* CoNiAs (F-43m), Cu substituting for Co, 1 in 8: r2SCAN+rVV10 (remark: doubtful) electronic DOS in a window of about ±0.4 eV centered on the Fermi energy 0.548 states/eV per atom, spin polarisation in the vicinity of the Fermi level 26.80 %, total spin moment per cell 5.131 Bohr magnetons, maximum local spin moment 1.128 Bohr magnetons